When the reaction O-H* + Ta(NMe2)5 → O-Ta(NMe2)4* + HNMe2 (Ta(NMe2)5 = pentakis(dimethylamido)tantalum) on amorphous HfO2 with 6.7 OH per nm² (1.19 nm² cell) is calculated with r2SCAN+rVV10 (remark: one patch of a glass that a learned potential made), the bond distance of the new Ta-O bond in the final state is 2.02 angstrom.
When the reaction O-Mg(C5H5)* + NH3 → O-Mg(NH2)* + CpH (co-reactant's ligand exchange; following O-H* + MgCp2 → O-Mg(C5H5)* + CpH; the grafted Mg is bonded to one O and one OH of the surface) on hydroxylated α-cristobalite SiO₂(101) with 4.9 single silanols per nm² (1.63 nm² supercell) is calculated with RPBE//r2SCAN+rVV10 (remark: not checked against measurements; other bonds change too), the ΔE_rxn from the separated reactants to the separated products is -0.78 eV, the reaction energy from separated reactants to adsorbed products, before desorption is -0.73 eV and the E_des of the gaseous product is -0.05 eV.
We ran LAK ΔSCF on r2SCAN geometries on a Ga atom (neighbours O at 1.86, 1.87, 1.90, 1.95 and 2.17 Å; nearest metal In at 3.04 Å; 2.59 Å from the defect) at interstitial H (charge +1; as a hydroxyl; nearest metals Ga at 2.4 Å, Ga at 2.6 Å, Zn at 2.6 Å, Zn at 2.9 Å and Ga at 3.0 Å) in low-density non-crystalline InGaZnO₄ (mass density 5.53 g/cm³) (remark: not checked against measurements; a learned potential made the glass; without the cell's charged background, about 0.2 eV higher per unit of positive charge) and found that its ΔE_B(Ga 2p) with respect to the pristine-film Ga average is 0.23 eV.
We ran r2SCAN+rVV10 on the band of the bend of OH bonded to two Al (mixed with the bend of OH bonded to two Al and Hf; the lower in wavenumber of 2 such; 3 modes per cell) at the reacting site after the step O-H* + HfI4 → O-HfI3* + HI on hydroxylated α-Al2O3(0001), with 15.3 bridging OH per nm² (1.4 nm² cell) (remark: such values missed their lab check in r2SCAN+rVV10; the product may have lower forms) and found that its intensity-weighted average harmonic wavenumber is 838 cm⁻¹.
We ran r2SCAN + Landauer transport on the bcc Mo Σ5 (210)[001] symmetrical tilt grain boundary containing Ta (on Mo sites, solute coverage 1.13 atoms/nm²) (remark: this method missed its lab check on pure metals' clean boundaries; may not be converged) and found that its additional specific resistance due to the solute is -0.004 fΩ m², its AR is 0.942 fΩ m², its mean electron reflection probability is 53.3 % and its ballistic Landauer conductance per unit area is 0.5659 ×10¹⁵ S/m².
We ran RPBE//rev-vdW-DF2 on Ru(acac)2 → Ru(acac) + acac (all species adsorbed on Ru(101̄5)) (acac: acetylacetonate) (remark: the barrier may be too low, as DFT didn't follow the whole path) and found that its E_TS − E_IS, with the adsorbed reactant as initial state is 0.22 eV.
When adsorbed AlCl₃ on bare Rh(111) (undissociated, 1.01 molecules/nm²) is calculated with rev-vdW-DF2 (remark: at best metastable, as a reacted form is lower in r2SCAN+rVV10), the shortest bond length between an Al atom of the adsorbate and an Rh atom of the surface is 2.44 angstrom.
When an isolated Rh adatom on the bare MgO(100) surface is calculated with transition-state theory on rev-vdW-DF2 with r2SCAN+rVV10's prefactor (remark: the same calculation in r2SCAN+rVV10 missed its lab check on barriers), the jump rate per path along the easiest diffusion direction at 25 °C is 3.7e+09 s⁻¹, the jump rate per path along the easiest diffusion direction at 100 °C is 1.1e+10 s⁻¹ and the jump rate per path along the easiest diffusion direction at 250 °C is 3.7e+10 s⁻¹.
When an isolated Ag adatom on H-terminated Si(100)-(2×1) (one H per dimer atom) is calculated with r2SCAN+rVV10 (remark: this method missed its lab check on barriers; it lies within the top layers, so is no ordinary adatom), the lowest hopping diffusion barrier is 0.081 eV and the second-lowest directional hopping barrier for surface diffusion is 0.698 eV.
When cubic Ag₈Ca₃ (Im3̄m, no. 229) (at the r2SCAN equilibrium geometry) is calculated with r2SCAN + SOC + Boltzmann transport with a constant mean free path (remark: the same calculation in r2SCAN missed its lab check), the apparent carrier concentration from the magnitude of the mean Hall coefficient at 295 K is 1.59 ×10²² cm⁻³ and the Hall mobility per nm of mean free path at 295 K is 1.89 cm² V⁻¹ s⁻¹.
We ran DFT (LDA) on a van der Waals stack of two identically oriented H-MoTe₂ monolayers arranged as AbA BcB (registry given bottom first, anions in caps, symmetric dual-gate FET doping, electronic T = 300 K, frozen ions) (remark: not checked against measurements; rough if the carriers fill a light pocket) and found that its E_F − E_VBM at a hole doping of 3×10¹³ cm⁻² is 16 meV, its E_F − E_VBM at a hole doping of 1×10¹³ cm⁻² is 50 meV, its E_F − E_VBM at a hole doping of 0.3×10¹³ cm⁻² is 82 meV, its E_F − E_CBM at an electron doping of 0.3×10¹³ cm⁻² is -78 meV, its E_F − E_CBM at an electron doping of 1×10¹³ cm⁻² is -45 meV and its E_F − E_CBM at an electron doping of 3×10¹³ cm⁻² is -10 meV.
We ran r2SCAN+rVV10 on Fe-doped antipolar orthorhombic Pbca ZrO₂ with 18.8% Fe on the cation sites and 4.69% charge-compensating O vacancies on the O sites (no applied stress, one SQS realization with cell contents Zr₂₆Fe₆O₆₁) and found that its CN_eff(Fe) is 5.1, its mean interatomic distance from Fe to its bonded neighbors is 2.004 angstrom, its CN_eff(Zr) is 6.6, its mean interatomic distance from Zr to its bonded neighbors is 2.138 angstrom, its CN_eff(O) is 3.3 and its mean interatomic distance from O to its bonded neighbors is 2.110 angstrom.
We ran DFT-r2SCAN on an O atom (bonded to 1 In and 3 Zn; 3.18 Å from the defect) at an O vacancy (charge 0; the missing O was bonded to 3 In; nearest metals In at 1.7 Å, In at 2.0 Å, In at 2.6 Å, Zn at 3.3 Å and In at 3.6 Å) in a-InGaZnO (In:Ga:Zn = 3:1:1) (remark: not checked against measurements; a learned potential made the glass; with the core hole its sign may differ) and found that its initial-state O 1s binding energy relative to the average for oxygen in the defect-free film is -0.19 eV and its initial-state oxygen 1s core-electron binding energy minus that of the same atom without the defect is -0.14 eV.